When Au3Sn3BiSb2 (P1, no. 1) is calculated with HSE06 (remark: doubtful: it includes the strain energy of another functional's geometry), the formation energy is 0.02 eV per atom.